At the DFT (r2SCAN) level, Li3Mg3In2 [#160] shows an E_form of -0.27 eV/atom. At the r²SCAN+U level, CsV3F9 [P6/mmm] shows an ε′(633 nm) of 2.0 and an ε″(633 nm) of 0.02. At the r²SCAN+rVV10 level, K6OS2 [P21/c] shows an average Bader charge of K of 0.76 e, an average Bader charge of O of -1.48 e and an average Bader charge of S of -1.55 e. At the DFT (r2SCAN) level, Sc3Pd12Cu [#123] shows an average Bader volume per Sc atom of 9.8 Å3, an average Bader volume per Pd atom of 17.0 Å3 and an average Bader volume per Cu atom of 11.6 Å3. According to r²SCAN+U+rVV10, RbTl2MnCl5 [#140] has a magnitude of the Mn spin magnetic moment with spin-orbit coupling of 4.31 Bohr magnetons. According to DFT (r2SCAN), ZrBeGe [P63/mmc] has an ε′(633 nm) of 3.3 and an ε″(633 nm) of 21. At the DFT (r2SCAN) level, MgAg2Cd [#225] shows a CIELAB lightness of 77, an a* value of 12, a yellowness (b*) of -14 and a chroma in the CIE L*a*b* colour space of 18. According to DFT (r2SCAN), YSc2Ag2 [#63] has a minimum scandium–silver bond distance d_min of 2.89 Å and a minimum yttrium–silver bond distance d_min of 3.06 Å.